Calculated properties

Bi$_2$AlLiK$_2$ (space group Ibam, no. 72) by r²SCAN+rVV10 -> cell volume per atom 31.2 Å³/atom
LuBaLiSe$_3$ (space group Cmcm, no. 63) by r²SCAN + spin-orbit coupling -> energy separation of the spin-split valence bands 0.00 meV, valence-band linear Rashba/Dresselhaus spin-splitting coefficient 0.00 eV Å, energy separation of the spin-split conduction bands 0.00 meV, conduction-band spin-splitting coefficient α 0.00 eV Å
Cu$_2$La$_2$O$_2$TeS (space group P4mm, no. 99) by DFT (r2SCAN) -> energy above the convex hull 25 meV atom⁻¹, cohesive energy E$_c$ 5.48 eV/atom, mass per unit volume 6.62 g/cm3, ΔH$_f$ (incl. SOC) -2.163 eV/atom
Zn$_6$AuPtBa$_2$ (space group Fm$\bar{3}$m, no. 225) by DFT (r2SCAN) -> imaginary part of the interband dielectric function at 0.5 eV 4.1, imaginary part of the interband dielectric function at 0.75 eV 14, imaginary part of the interband dielectric function at 1 eV 15, imaginary part of the interband dielectric function at 1.25 eV 6.1, imaginary part of the interband dielectric function at 1.5 eV 7.7, imaginary part of the interband dielectric function at 2 eV 18
RuTiHf (space group Amm2, no. 38) by DFT (r2SCAN) -> imaginary part of the interband dielectric function at 3 eV 19, imaginary part of the interband dielectric function at 5 eV 12
ordered Hf$_{0.5}$Ti$_{0.5}$Ga (space group I4$_1$md, no. 109) by DFT (r2SCAN) -> magnetic moment 0.00 μ_B/atom
Fr$_3$KSe$_2$O$_6$ (space group P$\bar{3}$m1, no. 164) by DFT (r2SCAN) -> density of states effective mass for electrons 9.5 m_e, effective conduction band density of states (300 K) 7.4e+20 cm^-3, CB1–CB2 separation 0.00 eV, effective mass (holes) 5.5 m_e, m*$_{DOS}$,h 16 m_e, effective density of states for holes at T = 300 K 1.6e+21 cm^-3
BaAu2SnBi (space group I-4m2) by r²SCAN+rVV10 (remark: metallic, and in good metals electrons carry most of the heat) -> bulk-to-shear modulus ratio 4.17, longitudinal sound velocity v$_L$ 2.90 km/s, shear sound velocity 1.24 km/s, Debye velocity 1.40 km/s, Debye temperature 138 K, minimum phonon thermal conductivity 0.33 W/mK
CrCsP$_2$O$_7$ (space group P2$_1$/c, no. 14) by r²SCAN+U -> Cs 5p electron count per atom (filled states) 6.0, centroid of the occupied Cs 5p PDOS (E$_{VBM}$ = 0) -6.17 eV, Cr 3d electron count per atom (filled states) 4.0, centroid of the occupied Cr 3d PDOS (E$_{VBM}$ = 0) -2.17 eV, P 3p electron count per atom (filled states) 1.1, centroid of the occupied P 3p PDOS (E$_{VBM}$ = 0) -5.79 eV
Pd$_6$Sb$_2$P (space group P$\bar{6}$2m, no. 189) by DFT (r2SCAN) -> 11 component of the elastic stiffness tensor in Voigt notation 191 GPa, 12 component of the elastic stiffness tensor in Voigt notation 143 GPa, 13 component of the elastic stiffness tensor in Voigt notation 122 GPa, 33 component of the elastic stiffness tensor in Voigt notation 136 GPa, 44 component of the elastic stiffness tensor in Voigt notation 6.4 GPa
RbAgCu2Cl4 (space group I222) by r²SCAN + spin-orbit coupling -> energy separation of the spin-split valence bands 0.00 meV, energy separation of the spin-split conduction bands 0.00 meV
Zn$_3$B$_7$O$_{13}$F boracite by DFT (r2SCAN) -> 11 component of the elastic stiffness tensor in Voigt notation 306 GPa, 12 component of the elastic stiffness tensor in Voigt notation 110 GPa, 13 component of the elastic stiffness tensor in Voigt notation 79.5 GPa, 33 component of the elastic stiffness tensor in Voigt notation 238 GPa, 44 component of the elastic stiffness tensor in Voigt notation 93.2 GPa, 14 component of the elastic stiffness tensor in Voigt notation -11.1 GPa